Q: What does r2SCAN+rVV10 give for Rb₂RuBr₄F₂ (C2/m, No. 12)?
A: The distance between the nearest ruthenium and fluorine atoms is 1.89 Å, the distance between the nearest ruthenium and bromine atoms is 2.51 Å and the distance between the nearest rubidium and fluorine atoms is 2.91 Å.

Task: estimate the r2SCAN+rVV10 result for BaIn3Bi4 (C2/m) (remark: metallic, and in good metals electrons carry most of the heat).
Answer: ratio of bulk to shear moduli (K/G) 4.88, longitudinal elastic wave velocity (v_l) 2.46 km/s, S-wave velocity V_S 0.99 km/s, Debye velocity 1.12 km/s, Debye temperature 104 K and κ_L,min 0.24 W m-1 K-1

Task: estimate the r2SCAN result for HfTaO₃N (P2₁, No. 4).
Answer: ⟨q_Bader⟩(Hf) 2.68 e, ⟨q_Bader⟩(Ta) 2.89 e, ⟨q_Bader⟩(O) -1.31 e and ⟨q_Bader⟩(N) -1.64 e

Q: What does r2SCAN+rVV10 give for Eu₂CdAs₂ (Cmc2₁, No. 36)?
A: The solar absorptivity of the opaque material is 67 %, the luminous transmittance T_lum for a 10 nm thin film is 49 %, the spectral extent of optical hyperbolicity is 0.00 eV and the average interband dielectric loss factor ε″ over the 800–2500 nm band is 7.3.

Q: What does r2SCAN give for NaBi₃O₂(AsO₄)₂ (P1, No. 1)?
A: The electron band mass is 0.60 mₑ.

Q: What does r2SCAN+U shifted to the HSE06 gap give for Ca3Co2O7 (Cc)?
A: The refractive index for 589 nm light polarised parallel to the c-axis is 2.69, the refractive index at 589 nm nearly normal to the ac plane is 3.19 and the principal refractive index at 589 nm (axis close to the bc-plane normal) is 3.46.

Q: What does r2SCAN give for W₃CrB₄ (Imm2, No. 44)?
A: The shear modulus μ is 219 GPa, the Young's modulus of elasticity is 537 GPa, the Poisson's ratio ν is 0.23, the theoretical density is 13.5 g/cm^3, the bulk modulus B is 326 GPa and the universal elastic anisotropy index is 0.10.

Q: What does r2SCAN give for Ni₄GaGe₃ (Cm, No. 8)?
A: The ⟨q_Bader⟩(Ni) is -0.22 e, the ⟨q_Bader⟩(Ga) is 0.44 e and the ⟨q_Bader⟩(Ge) is 0.14 e.